Simulation summary

Crystal; Case; Theory; Remark; Result
atomic Cl adsorbed on the clean RuAl(110) surface; areal density of adsorbates: 1.00 nm⁻²; r2SCAN+rVV10; -; "shortest bond from adsorbate Cl to surface Ru 2.47 Å; shortest bond from adsorbate Cl to surface Al 2.42 Å"
GaCl3 on θ = 0.25 ML O (hcp hollows, 2×2) on Ru(0001); undissociated, 0.99 molecules/nm²; r2SCAN+rVV10; at best metastable, as a reacted form is lower in r2SCAN+rVV10; "shortest bond from adsorbate Cl to surface Ru 2.48 Å; shortest bond from adsorbate Ga to surface O 1.90 Å; largest change in Ga-Cl bond length on adsorption 0.187 Å"